Task: estimate the r2SCAN+rVV10 result for tricarbonyl(trimethylenemethane)ruthenium adsorbed on a full inhibitor layer of butanethiol (bound by BuSH + OH* → C4H9S* + H2O; 3.0 per nm²), less one molecule per cell, on hydroxylated monoclinic ZrO2(-111), with 4.5 bridging OH per nm² (1.33 nm² cell).
Answer: shortest distance from the molecule's O to the surface's Zr 2.49 Å, height of the precursor's Ru above the undisturbed layer's top heavy atom -0.5 Å and net Bader charge of the adsorbed molecule -0.02 e